## Sr$_3$Au$_2$Ge$_4$ [C2/m]
r²SCAN results
ΔE$_f$: -0.73 eV per atom

## Rb$_3$NbF$_6$ [P-1]
r²SCAN results
ΔE$_f$: -3.02 eV per atom